N2 Ti1 V2 W1(100) surface (Imm2, #44), 7.9 Å slab | PET-OMAD-S (machine-learned potential) | E_surf 2.23 J/m2
pyrite-type GeN2(001) surface (Pa-3, #205), 11.7 Å slab | HISS (remark: doubtful: it includes the strain energy of another functional's geometry) | E_surf 2.02 J/m2
Ge1 Mn1 Ta1(10-10) surface (P-62m, #189), 22.2 Å slab | HSE12s (remark: doubtful: it includes the strain energy of another functional's geometry) | E_surf 2.46 J/m2
HfS (I41md), (110) surface, 11.9 Å film | PBEsol | E_surf 1.85 J/m2
Co1 Mg1 O3(0001) surface (R-3, #148), 9.0 Å slab | PET-OMat-S (machine-learned potential) | E_surf 0.74 J/m2
FeNi2 (I4/mmm), (110) surface, 3.5 Å film | r²SCAN+rVV10 (remark: doubtful: it includes the strain energy of another functional's geometry) | E_surf 2.75 J/m2
Ag2 Ba4 O1(100) surface (P21/m, #11), 14.6 Å slab | HSE06 (remark: doubtful: it includes the strain energy of another functional's geometry) | E_surf 0.48 J/m2
Hf4RuRh3 (I4/mmm), (100) surface, 4.5 Å film | r²SCAN | E_surf 1.75 J/m2
Cu1 Ti1 Zr2(110) surface (P4/mmm, #123), 6.5 Å slab | HSE06 (remark: doubtful: it includes the strain energy of another functional's geometry) | E_surf 1.76 J/m2
Pt2 Ti1(010) surface (Immm, #71), 7.5 Å slab | r²SCAN | E_surf 2.70 J/m2
Al1 Sb1 Te1 Zn1(11-20) surface (R3m, #160), 4.3 Å slab | r²SCAN | E_surf 0.40 J/m2
Ca1 Rb2 Se4 Sn2(100) surface (C2/m, #12), 7.7 Å slab | r²SCAN | E_surf 0.16 J/m2
NiCu4 (I4/m), (110) surface, 4.0 Å film | OFR2 (remark: doubtful: it includes the strain energy of another functional's geometry) | E_surf 1.98 J/m2
N4 Nb1 W2 Zr1(11-20) surface (P-6m2, #187), 7.3 Å slab | r²SCAN | E_surf 2.10 J/m2
wurtzite boron phosphide(10-10) surface, 11.0 Å slab | r²SCAN+D4 (remark: doubtful: it includes the strain energy of another functional's geometry) | E_surf 1.79 J/m2
Mn2 Pt3 Ti1(010) surface (Cmmm, #65), 5.9 Å slab | LDA (remark: not the ground state; doubtful: it includes the strain energy of another functional's geometry) | E_surf 2.68 J/m2